Calculated properties

| crystal | symmetry | system | functional | remark | result | measured |
|---|---|---|---|---|---|---|
| Yb3Ga5O12 | Ia-3d | - | HSE06+D3 | - | volume per atom 11 Å3/atom | - |
| Ba<sub>3</sub>Sr<sub>2</sub>Ca<sub>4</sub>Mg<sub>3</sub>Si<sub>6</sub>O<sub>24</sub> | No. 143 | - | r²SCAN | - | bulk modulus K 112 GPa | - |
| tetragonal SrTiO3 | I4/mcm | ion: O, by: vacancy, directions: 3 | r²SCAN (on a learned potential's structures, which DFT didn't relax again where its forces were small, with any size correction from that potential's own relaxations) | - | migration barrier E<sub>m</sub> for 3D O diffusion by the vacancy mechanism 0.48 eV | - |
| beta-Sr<sub>2</sub>SiO<sub>4</sub> | No. 14 | - | r²SCAN | - | heat of formation -3.3 eV atom⁻¹ | formation enthalpy -2329 kJ/mol (monoclinic) |
| Fe<sub>5</sub>Al<sub>6</sub> | No. 71 | - | r²SCAN, from the Fermi surface | - | ⟨ħω_p⟩ 2.20 eV | - |
| Rh<sub>6</sub>CuAl<sub>5</sub> | No. 65 | - | r²SCAN | - | shear modulus G 112 GPa; Young's modulus 286 GPa | - |
| Sm<sub>3</sub>RuGa<sub>3</sub> | No. 63 | - | r²SCAN+rVV10 | - | volume per atom 22 Å3/atom | - |
| Ag<sub>2</sub>MgGeSe<sub>4</sub> | No. 82 | - | DD-r²SCANH with spin-orbit coupling | - | bandgap difference (lowest direct − fundamental, DD-r2SCANH) 0.00 eV | - |
| AgGa | No. 59 | - | r²SCAN+rVV10 | - | shear modulus G 28 GPa; Young's modulus 77 GPa | - |
| spinel MgSc2Se4 | Fd-3m | - | r²SCAN | - | density 4.09 g/cc; E<sub>hull</sub> (compound itself excluded from the hull) -6 meV atom⁻¹; E<sub>coh</sub> 4.67 eV atom⁻¹ | - |
| LaCu2In | Fm-3m | compare: mixture | RPBE against the same mixture relaxed again | - | ΔE<sub>RPBE</sub> vs. competing-phase mixture 25 meV atom⁻¹ | - |
| SmAgZnP2 | P3m1 | - | HSE | - | volume per atom 20 Å3/atom | - |
| La<sub>2</sub>PbTe | No. 123 | (110) surface | r²SCAN+rVV10 | - | surface formation energy 0.7 J/m² | - |
| Li2SrSnTe4 | I-42m | - | HSE06+D3 | - | computed E<sub>g</sub> 1.1 eV | - |
| CdI2-type HfSe<sub>2</sub> | - | temperature: 300, carriers: electrons, doping: 19 | AMSET in r²SCAN with spin-orbit coupling | - | electron mobility at 300 K (AMSET) 29 cm2/V·s; AMSET thermopower at n = 10¹⁹ cm⁻³ and T = 300 K -357 μV K⁻¹; n-type PF_max at 300 K calculated with AMSET 41.0 μW/(cm K²) | electron mobility 1.589 cm²/(V s) (single crystal, Hall mobility, n-type, iodine-transported crystal, Hall effect) |
| ErVO<sub>3</sub> | No. 62 | double counting: following, kelvin: 600 | r²SCAN+DMFT at 600 K, paramagnetic | 4f levels left out; 4f moments left out | gap in the paramagnetic DMFT spectral function 1.4 eV; largest PM-state long-lived site magnetic moment along one axis calculated with DMFT 1.90 Bohr magnetons; largest instantaneous local magnetic moment along one axis from DMFT 2.11 Bohr magnetons | - |